{"compound": "Fe2TaTi3", "space_group": "P4/mmm", "method": "r²SCAN", "density of states at the Fermi energy [per eV per atom]": 0.67}
{"compound": "CeRbCsBr6", "space_group": "P-31c", "method": "HSE", "calculated bandgap energy [eV]": 2.61}
{"compound": "Pt7Y3Ge2", "space_group": "Cmmm", "method": "r²SCAN", "reflectance at 450 nm [%]": 50, "reflectance at 550 nm [%]": 50, "reflectance at 633 nm [%]": 55, "reflectance at 650 nm [%]": 55}
{"compound": "CaAg7Al5", "space_group": "Imm2", "method": "r²SCAN", "reflectance at 450 nm [%]": 67, "reflectance at 550 nm [%]": 67, "reflectance at 633 nm [%]": 67, "reflectance at 650 nm [%]": 67}